Calculated properties

ordered Mg0.5Zn0.5S0.5Se0.5 (space group P4/mmm, No. 123) | hybrid DFT (HSE06) | lowest optical phonon at the zone centre (negative if imaginary): -100.3 cm⁻¹
Ag2HgCl3I (space group P1, No. 1) | DFT (r2SCAN) | lowest optical phonon at the zone centre (negative if imaginary): 18.24 cm⁻¹ | mean electronic relative permittivity: 3.891 | long-wavelength refractive index (mean over directions): 1.973
Sr2Ca4TeSe5 (space group C2, No. 5), +2.25% shear strain between [100] and [010] | DFT (r2SCAN) | lowest optical phonon at the zone centre (negative if imaginary): 83.46 cm⁻¹
Hf4Ru (space group I4/m, No. 87), at 6 GPa | SevenNet-0 (machine-learned potential) | lowest optical phonon at the zone centre (negative if imaginary): 51.52 cm⁻¹
KCaScF6 (space group P-6) | PET-MAD-S 1.6 (machine-learned potential) | lowest optical phonon at the zone centre (negative if imaginary): 84.97 cm⁻¹
ordered Ga0.75Al0.25P0.5Sb0.5 (space group R3m, No. 160), +2.4% uniaxial strain along [11-20] | DFT (r2SCAN) | lowest optical phonon at the zone centre (negative if imaginary): 42.90 cm⁻¹
SO3 (sulphur trioxide) (space group P2_1/c, No. 14), +2.25% biaxial strain in the (001) plane | rVV10 | lowest optical phonon at the zone centre (negative if imaginary): 43.98 cm⁻¹
ordered CuAlS1.5Te0.5 (space group C2, No. 5) | DFT (r2SCAN) | lowest optical phonon at the zone centre (negative if imaginary): 72.53 cm⁻¹ | mean electronic relative permittivity: 6.747 | long-wavelength refractive index (mean over directions): 2.598
MgLi2SiTe4 (space group I-42m, No. 121), +2% uniaxial strain along [100], other dimensions held | DFT-PBEsol | lowest optical phonon at the zone centre (negative if imaginary): 44.10 cm⁻¹ | mean electronic relative permittivity: 6.480 | long-wavelength refractive index (mean over directions): 2.546
GaSeCl (space group P21/m) | HSE06+D3 | lowest optical phonon at the zone centre (negative if imaginary): 49.97 cm⁻¹
CdHfN2 (space group R-3m, No. 166), on the lattice of MgHfN2 | DFT-PBEsol | lowest optical phonon at the zone centre (negative if imaginary): 104.1 cm⁻¹
MgNiCuZn (space group F-43m, No. 216) | DFT (r2SCAN) | lowest optical phonon at the zone centre (negative if imaginary): 139.2 cm⁻¹